We ran r2SCAN on an In atom (bonded to 6 O; 3.01 Å from the defect) at interstitial H (charge +1; as a hydroxyl; nearest metals Ga at 2.5 Å, Ga at 2.5 Å, Zn at 2.9 Å, In at 3.0 Å and In at 4.0 Å) in amorphous mixed oxide of indium, gallium and zinc in the atomic proportions 1:2:1 (remark: not checked against measurements; a learned potential made the glass; includes a lasting rearrangement of the glass; without the cell's charged background, about 0.2 eV higher per unit of positive charge; with the core hole its sign may differ) and found that its In 1s binding energy shift in the initial-state approximation, relative to the In mean in the pristine film is 0.13 eV and its defect-induced initial-state shift in the In 1s binding energy of the same atom is 0.10 eV.
We ran r2SCAN on an In atom (with a share of the trapped electrons; neighbours O at 2.12, 2.17 and 2.33 Å; nearest metal Zn at 2.62 Å; 2.9 Å from the defect) at interstitial H (charge -1; as a hydroxyl; nearest metals Zn at 2.5 Å, Ga at 2.7 Å, In at 2.7 Å, Zn at 2.7 Å and In at 2.9 Å) in amorphous mixed oxide of indium, gallium and zinc in the atomic proportions 3:1:1 (remark: not checked against measurements; a learned potential made the glass; it may ionize in a larger cell; metals trap two of the electrons, and in HSE06 such forms are almost never as stable as charge +1; without the cell's charged background, about 0.2 eV higher per unit of positive charge; with the core hole its sign may differ) and found that its In 1s binding energy shift in the initial-state approximation, relative to the In mean in the pristine film is 0.24 eV and its defect-induced initial-state shift in the In 1s binding energy of the same atom is 0.37 eV.
We ran r2SCAN on an In atom (bonded to 4 O; to 5 O without the defect; 2.41 Å from the defect) at an O vacancy holding one H (charge +1; as H on metal; the missing O was bonded to 3 In and 1 Zn; nearest metals Zn at 2.0 Å, In at 2.3 Å, In at 2.4 Å, In at 2.8 Å and In at 2.8 Å) in amorphous In-Ga-Zn oxide (In:Ga:Zn = 5:1:6) (remark: not checked against measurements; a learned potential made the glass; without the cell's charged background, about 0.2 eV higher per unit of positive charge; with the core hole its sign may differ) and found that its In 1s binding energy shift in the initial-state approximation, relative to the In mean in the pristine film is 0.27 eV and its defect-induced initial-state shift in the In 1s binding energy of the same atom is 0.31 eV.
When an In atom (bonded to 6 O; 2.74 Å from the defect) at interstitial H (charge +1; as a hydroxyl; nearest metals Ga at 2.2 Å, In at 2.6 Å, In at 2.6 Å, In at 2.7 Å and In at 2.7 Å) in amorphous ternary oxide containing indium and gallium in a mole ratio of 3 to 1 is calculated with r2SCAN (remark: not checked against measurements; a learned potential made the glass; without the cell's charged background, about 0.2 eV higher per unit of positive charge; with the core hole its sign may differ), the In 1s binding energy shift in the initial-state approximation, relative to the In mean in the pristine film is 0.29 eV and the defect-induced initial-state shift in the In 1s binding energy of the same atom is 0.21 eV.